| Crystal | Case | Theory | Remark | Result |
|---|---|---|---|---|
| interstitial H in amorphous In-Ga-Zn oxide (In:Ga:Zn = 5:1:6) | 162-atom sample no. 5 | HSE06 hybrid DFT | a learned potential made the glass; not checked against measurements; the RPA puts such levels lower in energy | charge transition level ε(+1/-1) below the CBM using the lowest-energy site of each charge state (-1 state restricted to the hydride) -0.84 eV |
| a-WO3 with 4.1 OH/nm² (W native oxide model) | reaction hexyne → C6H9* + H* (by C-H scission; hexyne = 3-hexyne), 1.46 nm² slab cell, gas phase at 10 Pa | transition-state theory on rev-vdW-DF2//r²SCAN+rVV10 | this method missed its lab check on sticking probabilities; a lower path may exist; a spin crossing wasn't calculated; its electronic state is in doubt; one patch of a glass that a learned potential made; with estimated vibrations | decadic logarithm of the rate coefficient in s⁻¹ for reaction out of the adsorbed state at 250 °C -4.5 |
| gas-phase dissociative electron attachment e⁻ + Ti(NH2)2(NMe2) → Ti(NH2)2 + NMe2⁻ | - | r²SCAN-D4//ωB97X-D3(BJ) | not checked against measurements | thermochemical onset at 0 K 3.11 eV |
| SiH3SiH2(ads) on TiSi2(021) (C49 structure, Si termination, a < c < b) | - | rev-vdW-DF2 | this method missed its lab check | ΔEf [SiH4(g)/H2(g) reference] -1.06 eV |
| gaseous Zr(GeH3)Cl3 | name: trichloro(germyl)zirconium | ωB97M-V//ωB97X-D3(BJ) | - | energy change on structural relaxation of the cation after vertical ionization -0.72 eV; negative-ion energy change on relaxing from the neutral's geometry -0.45 eV |
| bare Mo(110) surface | reaction [C4H7O]* + MoOCl4 → Cl* + [C4H7O]MoOCl3* at a full inhibitor layer of butanal (bound by butanal → C4H7O* + ½ H2; 5.9 per nm²), 1.54 nm² surface unit cell | r²SCAN+rVV10 | not checked against measurements | energy of the adsorbed products relative to the separated reactants -0.06 eV |
| gas-phase dissociative ionization e⁻ + ZnEt(SMe) → Zn(SMe)⁺ + C2H5 + 2 e⁻ | - | r²SCAN-D4//ωB97X-D3(BJ) | not checked against measurements | thermochemical onset at 0 K 10.51 eV |
| vapor-phase conversion of AlF3 to Al(N(CH3)2)F2 by protonolysis with HN(CH3)2 (byproduct HF) | - | collision-limit rate theory on PBE0-D3(BJ)//ωB97X-D3(BJ) | the same calculation in ωB97M-V missed its lab check on rates; no saddle was found, and the real rate may be far lower; the pair may be trapped as a complex | log10 of an upper limit on the rate constant (cm³ molecule⁻¹ s⁻¹) at 100 °C in the high-pressure limit -20.5; log10 of an upper limit on the rate constant (cm³ molecule⁻¹ s⁻¹) at 200 °C in the high-pressure limit -18.3; log10 of an upper limit on the rate constant (cm³ molecule⁻¹ s⁻¹) at 300 °C in the high-pressure limit -16.8; log10 of an upper limit on the rate constant (cm³ molecule⁻¹ s⁻¹) at 400 °C in the high-pressure limit -15.8 |